At the LAK on r²SCAN geometries level, a Ga atom (bonded to 4 O; 3.51 Å from the defect) at an O vacancy (charge 0; the missing O was bonded to 3 Ga; nearest metals Ga at 1.4 Å, Ga at 1.6 Å, Ga at 2.0 Å, Ga at 2.8 Å and Zn at 3.1 Å) in amorphous Ga-Zn oxide (Ga:Zn = 5:1) (remark: such values missed their lab check; a learned potential made the glass) shows a ⁷¹Ga quadrupolar coupling constant C_Q of 17.3 MHz.
According to r2SCAN meta-GGA, a Ga atom (bonded to 4 O; 3.88 Å from the defect) at an O vacancy (charge +2; the missing O was bonded to 3 Ga; nearest metals Ga at 2.1 Å, Ga at 2.3 Å, Ga at 2.7 Å, Ga at 2.7 Å and Ga at 3.8 Å) in amorphous InGaO_x (In/Ga = 1/5) (remark: such values missed their lab check; a learned potential made the glass) has a ⁷¹Ga quadrupolar coupling constant C_Q of 17.8 MHz and an asymmetry parameter of the nuclear quadrupole interaction of 0.61.
According to HSE06 on r²SCAN geometries, a Ga atom (bonded to 4 O at 1.81 to 1.89 Å) in amorphous phase of In-Ga-Zn-O with 2:3:1 cation stoichiometry (quenched structure 6, no defects) (remark: such values missed their lab check; a learned potential made the glass) has a ⁷¹Ga quadrupolar coupling constant C_Q of -22.9 MHz.
At the LAK on r²SCAN geometries level, a Ga atom (bonded to 4 O; 3.83 Å from the defect) at interstitial H (charge -1; as H on metal; nearest metals Ga at 1.7 Å, Zn at 1.8 Å, Ga at 2.2 Å, Zn at 3.0 Å and Ga at 3.1 Å) in amorphous Ga-Zn oxide (Ga:Zn = 2:1) (remark: such values missed their lab check; a learned potential made the glass; usually not the lowest form at this charge; the sign means little, as η is near 1) shows a ⁷¹Ga quadrupolar coupling constant C_Q of 20.4 MHz.
According to r2SCAN meta-GGA, a Ga atom (bonded to 4 O; 3.63 Å from the defect) at an O vacancy with one H 2.5 Å away (charge -1; as H on metal; the missing O was bonded to 1 Ga and 3 Zn; the metals nearest to the vacant site are Ga at 1.6 Å, Zn at 1.6 Å, Zn at 1.7 Å, Zn at 2.5 Å and Ga at 3.2 Å) in amorphous GaZnO_x (Ga/Zn = 1/5) (remark: such values missed their lab check; a learned potential made the glass; metals trap two of the electrons, and in HSE06 such forms are almost never as stable as charge +1) has a ⁷¹Ga quadrupolar coupling constant C_Q of -18.1 MHz and an asymmetry parameter of the nuclear quadrupole interaction of 0.65.
At the r2SCAN meta-GGA level, a Ga atom (bonded to 4 O at 1.79 to 1.95 Å) in amorphous phase of In-Ga-Zn-O with 5:1:6 cation stoichiometry (quenched structure 6, no defects) (remark: such values missed their lab check; a learned potential made the glass) shows a ⁷¹Ga quadrupolar coupling constant C_Q of 21.1 MHz and an asymmetry parameter of the nuclear quadrupole interaction of 0.69.
According to LAK on r²SCAN geometries, a Ga atom (bonded to 4 O; 3.22 Å from the defect) at an O vacancy holding one H (charge -1; as H on metal; the missing O was bonded to 1 Ga and 3 Zn; nearest metals Zn at 1.7 Å, Zn at 1.9 Å, Ga at 2.2 Å, Zn at 2.6 Å and Ga at 3.2 Å) in amorphous GaZnO_x (Ga/Zn = 1/1) (remark: such values missed their lab check; a learned potential made the glass; metals trap two of the electrons) has a ⁷¹Ga quadrupolar coupling constant C_Q of 15.5 MHz.
According to HSE06 on r²SCAN geometries, a Ga atom (bonded to 4 O at 1.82 to 1.86 Å) in amorphous InGaO_x (In/Ga = 1/2) (quenched structure 7, no defects) (remark: such values missed their lab check; a learned potential made the glass) has a ⁷¹Ga quadrupolar coupling constant C_Q of 12.7 MHz.
At the r2SCAN meta-GGA level, a Ga atom (bonded to 5 O; 3.41 Å from the defect) at an O vacancy (charge +2; the missing O was bonded to 3 Ga; nearest metals Ga at 1.6 Å, Ga at 2.1 Å, Ga at 2.2 Å, Ga at 3.1 Å and Ga at 3.3 Å) in Ga2O3 (amorphous) (remark: such values missed their lab check; a learned potential made the glass; includes a lasting rearrangement of the glass) shows a ⁷¹Ga quadrupolar coupling constant C_Q of 23.5 MHz and an asymmetry parameter of the nuclear quadrupole interaction of 0.27.
At the HSE06 on r²SCAN geometries level, a Ga atom (bonded to 5 O at 1.85 to 1.98 Å) in amorphous phase of In-Ga-Zn-O with 1:4:1 cation stoichiometry (quenched structure 3, no defects) (remark: such values missed their lab check; a learned potential made the glass) shows a ⁷¹Ga quadrupolar coupling constant C_Q of 18.7 MHz.
According to HSE06 on r²SCAN geometries, a Ga atom (bonded to 4 O; 2.84 Å from the defect) at an O vacancy holding one H (charge +1; as H on metal; the missing O was bonded to 2 Ga and 1 Zn; nearest metals Ga at 1.6 Å, Zn at 2.6 Å, Ga at 2.7 Å, Ga at 2.9 Å and Ga at 3.1 Å) in amorphous phase of In-Ga-Zn-O with 1:2:1 cation stoichiometry (remark: such values missed their lab check; a learned potential made the glass) has a ⁷¹Ga quadrupolar coupling constant C_Q of -11.4 MHz.
According to LAK on r²SCAN geometries, a Ga atom (bonded to 4 O; 2.46 Å from the defect) at interstitial H (charge +1; as a hydroxyl; nearest metals Zn at 2.2 Å, Ga at 2.5 Å, Zn at 2.5 Å, Zn at 2.9 Å and Ga at 3.0 Å) in amorphous Ga-Zn oxide (Ga:Zn = 1:2) (remark: such values missed their lab check; a learned potential made the glass; the sign means little, as η is near 1) has a ⁷¹Ga quadrupolar coupling constant C_Q of -14.9 MHz.
At the LAK on r²SCAN geometries level, a Ga atom (bonded to 4 O; 3.16 Å from the defect) at an O vacancy with one H 2.9 Å away (charge -1; as H on metal; the missing O was bonded to 1 In, 1 Ga and 2 Zn; the metals nearest to the vacant site are Ga at 1.7 Å, In at 1.9 Å, Zn at 2.2 Å, Zn at 2.3 Å and In at 3.6 Å) in amorphous phase of In-Ga-Zn-O with 3:2:1 cation stoichiometry (remark: such values missed their lab check; a learned potential made the glass; it may ionize in a larger cell; metals trap two of the electrons, and in HSE06 such forms are almost never as stable as charge +1) shows a ⁷¹Ga quadrupolar coupling constant C_Q of 8.4 MHz.
According to r2SCAN meta-GGA, a Ga atom (bonded to 4 O; 3.68 Å from the defect) at interstitial H (charge -1; as a hydroxyl; nearest metals Ga at 2.7 Å, Ga at 2.7 Å, In at 2.8 Å, In at 2.8 Å and Ga at 3.2 Å) in amorphous In-Ga oxide (In:Ga = 3:1) (remark: such values missed their lab check; a learned potential made the glass; metals trap two of the electrons, and in HSE06 such forms are almost never as stable as charge +1; includes a lasting rearrangement of the glass) has a ⁷¹Ga quadrupolar coupling constant C_Q of 23.8 MHz and an asymmetry parameter of the nuclear quadrupole interaction of 0.20.
According to LAK on r²SCAN geometries, a Ga atom (bonded to 4 O; 3.08 Å from the defect) at interstitial H (charge +1; as a hydroxyl; nearest metals In at 2.4 Å, In at 2.4 Å, In at 3.0 Å, Ga at 3.1 Å and Ga at 3.1 Å) in amorphous InGaO_x (In/Ga = 2/1) (remark: such values missed their lab check; a learned potential made the glass) has a ⁷¹Ga quadrupolar coupling constant C_Q of 7.3 MHz.
According to r2SCAN meta-GGA, a Ga atom (bonded to 4 O at 1.80 to 1.90 Å) in amorphous phase of In-Ga-Zn-O with 5:1:3 cation stoichiometry (quenched structure 6, no defects) (remark: such values missed their lab check; a learned potential made the glass) has a ⁷¹Ga quadrupolar coupling constant C_Q of -20.1 MHz and an asymmetry parameter of the nuclear quadrupole interaction of 0.56.
At the r2SCAN meta-GGA level, a Ga atom (bonded to 6 O at 1.93 to 2.16 Å) in amorphous InGaO_x (In/Ga = 1/1) (quenched structure 5, no defects) (remark: such values missed their lab check; a learned potential made the glass) shows a ⁷¹Ga quadrupolar coupling constant C_Q of 13.1 MHz and an asymmetry parameter of the nuclear quadrupole interaction of 0.53.
According to HSE06 on r²SCAN geometries, a Ga atom (bonded to 4 O; to 5 O without the defect; 1.95 Å from the defect) at an O vacancy (charge +2; the missing O was bonded to 1 In and 2 Ga; nearest metals Ga at 2.0 Å, In at 2.1 Å, In at 2.8 Å, Ga at 3.0 Å and Ga at 3.1 Å) in a-InGaZnO4 (cooling rate 270 K/ps) (remark: such values missed their lab check; a learned potential made the glass) has a ⁷¹Ga quadrupolar coupling constant C_Q of -20.9 MHz.
According to r2SCAN meta-GGA, a Ga atom (bonded to 5 O at 1.82 to 2.20 Å) in amorphous phase of In-Ga-Zn-O with 2:1:2 cation stoichiometry (quenched structure 7, no defects) (remark: such values missed their lab check; a learned potential made the glass; the sign means little, as η is near 1) has a ⁷¹Ga quadrupolar coupling constant C_Q of -14.5 MHz and an asymmetry parameter of the nuclear quadrupole interaction of 0.97.
At the r2SCAN meta-GGA level, a Ga atom (bonded to 4 O; to 5 O without the defect; 2.27 Å from the defect) at an O vacancy (charge +2; the missing O was bonded to 1 Ga and 3 Zn; nearest metals Zn at 2.2 Å, Ga at 2.3 Å, Zn at 2.5 Å, Zn at 2.6 Å and Ga at 3.1 Å) in amorphous phase of In-Ga-Zn-O with 1:3:6 cation stoichiometry (remark: such values missed their lab check; a learned potential made the glass; includes a lasting rearrangement of the glass) shows a ⁷¹Ga quadrupolar coupling constant C_Q of 17.0 MHz and an asymmetry parameter of the nuclear quadrupole interaction of 0.60.
According to HSE06 on r²SCAN geometries, a Ga atom (bonded to 4 O; 3.90 Å from the defect) at an O vacancy holding two H (charge +2; as one H on metal and a hydroxyl; the missing O was bonded to 1 Ga and 3 Zn; nearest metals Zn at 1.8 Å, Zn at 1.9 Å, Ga at 2.2 Å, Zn at 2.9 Å and Ga at 3.3 Å) in amorphous In-Ga-Zn oxide (In:Ga:Zn = 1:3:2) (remark: such values missed their lab check; a learned potential made the glass) has a ⁷¹Ga quadrupolar coupling constant C_Q of 13.4 MHz.
According to HSE06 on r²SCAN geometries, a Ga atom (bonded to 4 O; 3.84 Å from the defect) at interstitial H (charge -1; as H on metal; nearest metals Zn at 1.8 Å, In at 1.8 Å, Zn at 3.2 Å, Ga at 3.4 Å and Ga at 3.7 Å) in amorphous phase of In-Ga-Zn-O with 4:1:1 cation stoichiometry (remark: such values missed their lab check; a learned potential made the glass; usually not the lowest form at this charge; includes a lasting rearrangement of the glass) has a ⁷¹Ga quadrupolar coupling constant C_Q of 16.3 MHz.